bare Ru(0001) surface, C atom (in C4H9S; bonded to 2 H and 2 C; one of 2 alike) of reacted BuSH (split into C4H9S (on Ru) and H (on Ru)), θ = 0.99 nm⁻²
functional: RPBE ΔSCF on r2SCAN+rVV10 geometries
remark: not checked against measurements; other products may be lower
core-level C 1s binding-energy shift (relative to C bonded to 2 H and 2 C in gaseous BuSH, the lower in binding energy of 2 such, after adding the adsorbate-free surface's work function): -1.25 eV

bare Cu(111), C atom (bonded to 2 H, C and S) of intact adsorbed HexSH, coverage 0.67 per nm²
functional: r2SCAN ΔSCF on r2SCAN+rVV10 geometries
remark: its lab check passed, but had no case like this
BE(C 1s) relative to the Fermi edge with single-line experimental calibration: 285.40 eV

Al3Sc [Pm-3m], interstitial B next to a vacancy of Sc
functional: RPBE + defect scattering theory
remark: not checked against measurements
residual resistivity increase per at.% of defects, dilute limit: 20.6 μΩ cm per at.%

hydroxylated monoclinic ZrO2 (-111) facet with 4.5 μ-OH groups per nm², C atom (bonded to 3 H and C; one of 3 alike) of intact adsorbed dicobalt hexacarbonyl tert-butylacetylene, θ = 0.75 nm⁻²
functional: r2SCAN ΔSCF on r2SCAN+rVV10 geometries
remark: not checked against measurements; at best metastable, as a reacted form is lower
initial-state part of the C 1s shift (relative to C bonded to 3 H and C in gaseous CCTBA): 0.04 eV